DFT results

Within r2SCAN molecular dynamics, a PKA on the As sublattice of cubic Al1 As1 in F4̄3m (bonded to 4 Al, 144-atom cell at 0 K, kicked along [-0.08 -1 -0.75], 33° from pointing at a bonded neighbour, on a line that passes 0.6 Å from the As atom 4.0 Å ahead, one trajectory after a recoil of 46.9 eV) is found to have a recoil atom displacement after 60.4 fs of 3.60 Å, a recoil atom displacement after 88.87 fs of 4.03 Å, a recoil atom displacement after 134.5 fs of 4.79 Å, a recoil atom displacement after 202.69 fs of 5.71 Å, a recoil atom displacement after 299.7 fs of 5.29 Å and a recoil atom displacement after 451.07 fs of 4.94 Å.